DFT results

| crystal | method | valence-band offset (Te minus SrBi₂O₄) [eV] | conduction-band offset (Te minus SrBi₂O₄) [eV] |
|---|---|---|---|
| P3121 Te(10-10) on C2/m SrBi2O4(100) | r²SCAN+rVV10 with HSE06 band edges | 1.11 | -2.01 |